Calculated properties

| compound | system | functional | remark | result |
|---|---|---|---|---|
| amorphous SiO2 with 4.1 F/nm² | ligand transfer F* + HBr → Br* + HF, which hands Br to a top Si atom (originally bonded to 3 O and 1 F), A = 1.45 nm² per surface cell | rev-vdW-DF2//r2SCAN+rVV10 | not checked against measurements; one patch of a glass that a learned potential made; the surface is metastable, as it has a lower form | pre-reaction adsorption energy, negative for a bound state -0.27 eV; ΔE (separated reactants → separated products) 0.60 eV; reaction energy before product desorption, relative to the separated reactants 0.46 eV; desorption energy of the volatile product 0.14 eV |
| dimerized Ge(100)-(2×1), θ(H) = 1 ML, one H on every dimer atom | reaction Ge-H* + BCl3 → Ge-Cl* + BHCl2 (ligand's swap with surface hydrogen), lateral cell area of 1.28 nm² | RPBE//r2SCAN+rVV10 | not checked against measurements | adsorption energy prior to reaction, negative for binding 0.50 eV; energy of the separated products relative to the separated reactants -0.06 eV; reaction energy ΔE, separated reactants → adsorbed products (before desorption) 0.53 eV; desorption energy of the gas-phase product -0.59 eV |